{"formula": "WSnSe4", "sg": "Pmn21", "xc": "DFT-LDA", "volume [Å³/atom]": 23}